PBEsol gives a Bi-for-Ga substitution in wurtzite GaN (neutral) a distance from Bi to N (the 3 nearest N) of 2.25 Å, a stretching force constant between Bi and N (the 3 nearest N) of 9.3 eV/Å², a distance from Bi to N (the 4th nearest N) of 2.33 Å and a stretching force constant between Bi and N (the 4th nearest N) of 6.0 eV/Å².